First-principles data

Formula  Method  Result
Nb(111) on top of Ga4GeO8(20-1)  r2SCAN+rVV10  shortest film–substrate distance 2.02 angstrom; interfacial dipole -2.37 eV
MoSi2(001) on top of InF3(10-11)  r2SCAN+rVV10  shortest film–substrate distance 1.62 angstrom; interfacial dipole -2.31 eV
MnSb(10-10) on top of Ca2AsI(10-14)  r2SCAN+rVV10  shortest film–substrate distance 2.72 angstrom; interfacial dipole 1.34 eV
ZrTe5(021) on top of InSb(110)  r2SCAN+rVV10  shortest film–substrate distance 2.74 angstrom; interfacial dipole 0.596 eV
SiTe2(0001) on top of rhombohedral MoS2(0001)  r2SCAN+rVV10  shortest film–substrate distance 3.62 angstrom; interfacial dipole -0.251 eV
hexagonal C(0001) on top of AgAuF4(101)  r2SCAN+rVV10  shortest film–substrate distance 3.01 angstrom; interfacial dipole -2.39 eV
Pm-3m TmTl(100) on Pnma Sr2Si(001), fit 2  r2SCAN+rVV10  shortest film–substrate distance 2.89 angstrom; interfacial dipole 1.28 eV
Pt(100) on top of 6H SiC(10-10)  r2SCAN+rVV10  shortest film–substrate distance 2.05 angstrom; interfacial dipole 0.450 eV
TiN(100) on top of NbBO4(110)  r2SCAN+rVV10  shortest film–substrate distance 1.97 angstrom
CoSi2(111) on top of cubic BN(110)  r2SCAN+rVV10  shortest film–substrate distance 1.83 angstrom; interfacial dipole 0.287 eV
Fe(100) on top of Sr2TiO4(001)  r2SCAN+rVV10  shortest film–substrate distance 1.98 angstrom; interfacial dipole 2.54 eV
Pt(110) on top of BiCuS2(100), coincidence cell 3  r2SCAN+rVV10  shortest film–substrate distance 2.31 angstrom; interfacial dipole 1.17 eV